With rev-vdW-DF2, we obtain for CH2 adsorbed on the Mo (110) facet a q_ads (Bader) of -0.79 e, an adsorbate-induced work function change, one adsorbate per 1.12 nm² of -0.21 eV and an ω_max of the adsorbate (harmonic) of 2936 cm-1. With rev-vdW-DF2, we obtain for Rh(acac)3 adsorbed on Rh(111) precovered with 1.3 acac per nm² (1.57 nm² cell, acac: acetylacetonate) a q_ads (Bader) of -0.78 e, a change in work function due to adsorption of -0.97 eV and an ω_max of the adsorbate (harmonic) of 3110 cm-1. Calculations on O2 adsorbed on Ru(0001), with a full layer of H in fcc hollows (coverage 0.99 per nm², intact) with r²SCAN+rVV10 (remark: at best metastable, as a reacted form is lower in r2SCAN+rVV10; a bond of the surface opens) yield an adsorbate net charge from Bader analysis of -0.84 e, an adsorbate-induced work function change of 0.27 eV and a modulus of the adsorbate's Hirshfeld-projected spin magnetic moment of 0.00 μ_B. Calculations on CHNH adsorbed on Ir(111) with rev-vdW-DF2 yield a q_ads (Bader) of -0.15 e, an adsorbate-induced work function change, one adsorbate per 1.03 nm² of -0.85 eV and an ω_max of the adsorbate (harmonic) of 3389 cm-1. With rev-vdW-DF2, we obtain for CH3CCH3 adsorbed on N/Ti-terminated TiN(100) a q_ads (Bader) of -0.15 e, an adsorbate-induced work function change, one adsorbate per 1.07 nm² of -0.12 eV and an ω_max of the adsorbate (harmonic) of 2976 cm-1. With r²SCAN+rVV10, we obtain for CF3COOH on a-SiO2 with 2.1 Me3SiO and 2.1 OH per nm² (coverage 0.69 per nm², intact) (remark: one small patch, and a learned potential made the glass; the surface is metastable, as it has a lower form; at best metastable, as a reacted form is lower in r2SCAN+rVV10) an adsorbate net charge from Bader analysis of -0.03 e and a vacuum-level change caused by the adsorbate of 0.12 eV. Calculations on SiMe3(OEt) adsorbed on Si(100)-(2×1), with one Cl on each dimer atom (coverage 0.85 per nm², intact) with r²SCAN+rVV10 yield an adsorbate net charge from Bader analysis of 0.01 e and a vacuum-level change caused by the adsorbate of -0.23 eV.